Simulation summary

Sc2Se3 (space group Fddd) (-1.5% uniaxial strain along [001]) was studied in DFT (PBEsol) (remark: doubtful: the gap is so narrow that the bands may be inverted), where its effective mass of electrons equals 0.35 mₑ.
Li2HgSiS2Se2 (space group Fmm2) was studied in PBEsol+D3, where its effective mass of electrons equals 0.20 mₑ.
Within mBJ, GeMg3O4 (space group R-3m) is found to have an effective mass of electrons of 1.10 mₑ.
KTl2TaSe4 (space group I-42m) was studied in HSE06 hybrid DFT, where its effective mass of electrons equals 1.04 mₑ.
Ba2Sr2Se3Te (space group I4/mmm) was studied in GLLB-SC, where its effective mass of electrons equals 0.41 mₑ.
Within rVV10, C8H26Al2N4 (space group P-1) (+2% (001) biaxial strain) is found to have an effective mass of electrons of 1.25 mₑ.
CSe2 (space group P42/mnm) was studied in r2SCAN+D3(BJ) (remark: doubtful), where its effective mass of electrons equals 1.07 mₑ.
LaAlSiO (space group P63mc) (at 2.5 gigapascals) was studied in r2SCAN meta-GGA, where its effective mass of electrons equals 0.30 mₑ.
Within r2SCAN meta-GGA, BaCaZr2O6 (space group Amm2) (cell parameters taken from BaCaTi2O6) is found to have an effective mass of electrons of 0.51 mₑ.
C26H10F2N4S2 (space group P-1) (at 1 gigapascals) was studied in rVV10, where its effective mass of electrons equals 1.07 mₑ.
Within DFT (PBEsol), Rb2MnBr4 (space group Fmmm) (+2% uniaxial strain along [001], other dimensions held) (remark: doubtful) is found to have an effective mass of electrons of 4.78 mₑ.
Within HISS, 1T-Lu2CCl2 is found to have an effective mass of electrons of 0.46 mₑ.
C2N2O (space group Cmce) was studied in r2SCAN+D3(BJ), where its effective mass of electrons equals 0.98 mₑ.
Within DFT-LDA, cubic WO3 (at 20 gigapascals) (remark: doubtful) is found to have an effective mass of electrons of 0.22 mₑ. Measurements on WO3 (P21/c) at ambient pressure find an electron mass of 0.9 m_e (298 K, approximate value).
Within r2SCAN meta-GGA, MgCN2 (space group R-3m) (under uniaxial strain of -3% in the [0001] direction, other dimensions fixed) is found to have an effective mass of electrons of 0.97 mₑ.
K2I3BrF2 (space group I4mm) was studied in HISS, where its effective mass of electrons equals 0.42 mₑ.
Within GLLB-SC, KNbO3 (space group P4mm) (remark: doubtful) is found to have an effective mass of electrons of 0.55 mₑ.
Within GLLB-SC, Pb2Cd2SSe3 (space group Cm) (at 3 gigapascals) (remark: doubtful) is found to have an effective mass of electrons of 0.22 mₑ.
Cs2GeCl5Br (space group I4mm) (uniaxial strain ∥ [001]: +1.5%) was studied in HSE06 hybrid DFT, where its effective mass of electrons equals 0.66 mₑ.
Within r2SCAN meta-GGA, normal spinel Mg2SnO4 is found to have an effective mass of electrons of 0.31 mₑ.
Ga4Al3As7 (space group P1) was studied in mBJ, where its effective mass of electrons equals 0.12 mₑ.
Li2RaPbSe4 (space group I-42m) was studied in MS0, where its effective mass of electrons equals 0.45 mₑ.
C2H6Hg (space group P21/c) was studied in rVV10, where its effective mass of electrons equals 0.79 mₑ.
YTaN2O (space group P4mm) (at 10 GPa) was studied in HSE06 hybrid DFT, where its effective mass of electrons equals 0.23 mₑ.